MnPt3O8, Cr substituting for Pt in a sheet, 1 in 9 by HSE06 → ionization energy 8.3 eV
HgMnRb₂Cl₆ in Fm3̄m by PBEsol (remark: not the ground state) → mean atomic volume 27 Å^3/atom
CoMo₅Ta₆ in Immm, (001) face, 20.2 Å slab by r2SCAN → electronic DOS in a window of about ±0.2 eV centered on the Fermi energy 0.672 states/eV per atom
Al₂MnCr in P4mm, (110) face, 4.1 Å slab by PBEsol (remark: doubtful) → magnetic moment 0.0 μB per atom